We ran r2SCAN+rVV10 on the band of the bend of OH bonded to Si (mixed with the Si-O stretch of OH bonded to Si; motion of the slab's own bonds; one mode per cell) at the reacting site before the step B-O-H* + Hf(NMe2)4 → B-O-Hf(NMe2)3* + HNMe2 (earlier: BCl3 binds at O-H and loses Cl as HCl, then H2O replaces the grafted group's Cl with OH, releasing HCl (twice)) on OH-terminated α-cristobalite SiO₂(101) with 4.9 single Si-OH groups per nm² (lateral cell size 1.6 nm²) (remark: not checked against measurements) and found that its absolute IR intensity A per cell (E-field perpendicular to the surface) is 34 km/mol.
We ran DFT (PBEsol) on the band of the C-C stretch of CH3 bonded to C (mixed with the rock of CH3 bonded to C; the higher in wavenumber of 2 such; 2 modes per cell) at the reacting site after the step N-H* + Hf(NEtMe)4 → N-Hf(NEtMe)3* + HNEtMe on β-Si₃N₄(0001) functionalized with NH₂ at 6.0/nm² and NH at 6.0/nm² (lateral cell size 1.5 nm²) (remark: not checked against measurements; the product may have lower forms) and found that its absolute IR intensity A per cell (E-field perpendicular to the surface) is 1.1 km/mol.
When the band of the umbrella of CH3 bonded to N (3 modes per cell) at the reacting site after the step Si-H* + Hf(NEtMe)4 → Si-Hf(NEtMe)3* + HNEtMe on H/Si(100)-(2×1) at 1 ML coverage (one H on each dimerized Si) (lateral cell size 1.2 nm²) is calculated with DFT (PBEsol) (remark: not checked against measurements; the product may have lower forms), the absolute IR intensity A per cell (E-field perpendicular to the surface) is 3.1 km/mol.